Formula  System  Theory  Smallest bond length between I of the adsorbate and Rh of the surface [Å]
atomic I adsorbed on Rh(111) precovered with 5.0 I per nm²  1.01 nm² cell  rev-vdW-DF2  2.66